{"compound": "PdCu4As", "space_group": "F-43m", "method": "PET-OMAD-S (machine-learned potential)", "remark": "without LO-TO splitting", "maximum zone-center phonon frequency (no LO-TO splitting) [cm-1]": 358}
{"compound": "CsYLuF7", "space_group": "Amm2", "method": "r²SCAN+D3(BJ)", "remark": "without LO-TO splitting", "maximum zone-center phonon frequency (no LO-TO splitting) [cm-1]": 504}
{"compound": "AgHfNbO5", "space_group": "C2/c", "system": "on the lattice of AgHfVO5", "method": "DFT (r2SCAN)", "remark": "doubtful: it relaxed to a cell whose proportions differ from the given one's by over 8%; without LO-TO splitting", "maximum zone-center phonon frequency (no LO-TO splitting) [cm-1]": 926}
{"compound": "CoNi3Pd2", "space_group": "P3m1", "method": "DFT (PBEsol)", "remark": "without LO-TO splitting", "maximum zone-center phonon frequency (no LO-TO splitting) [cm-1]": 295}
{"compound": "In2Al3AsP4", "space_group": "R3m", "method": "PET-OMAD-S (machine-learned potential)", "remark": "without LO-TO splitting", "maximum zone-center phonon frequency (no LO-TO splitting) [cm-1]": 450}
{"compound": "CNH6F", "space_group": "R3m", "system": "+0.5% biaxial strain in the (0001) plane", "method": "rVV10", "remark": "without LO-TO splitting", "maximum zone-center phonon frequency (no LO-TO splitting) [cm-1]": 3049}
{"compound": "CdSnSeO6", "space_group": "P312", "method": "MACE-MPA-0 (machine-learned potential)", "remark": "without LO-TO splitting", "maximum zone-center phonon frequency (no LO-TO splitting) [cm-1]": 625}
{"compound": "Cd2YSbO6", "space_group": "R3", "system": "on the lattice of Cd2YBiO6", "method": "DFT (PBEsol)", "remark": "without LO-TO splitting", "maximum zone-center phonon frequency (no LO-TO splitting) [cm-1]": 637}
{"compound": "uzonite (tetraarsenic pentasulfide)", "method": "rVV10", "remark": "without LO-TO splitting", "maximum zone-center phonon frequency (no LO-TO splitting) [cm-1]": 348}
{"compound": "aluminum vanadate", "space_group": "F-43m", "method": "DFT (r2SCAN)", "remark": "without LO-TO splitting", "maximum zone-center phonon frequency (no LO-TO splitting) [cm-1]": 1055}
{"compound": "CuSnAs", "space_group": "P63mc", "method": "DFT (PBEsol)", "remark": "without LO-TO splitting", "maximum zone-center phonon frequency (no LO-TO splitting) [cm-1]": 229}
{"compound": "boron trichloride", "space_group": "P63/m", "method": "r²SCAN+D3(BJ)", "remark": "without LO-TO splitting", "maximum zone-center phonon frequency (no LO-TO splitting) [cm-1]": 928}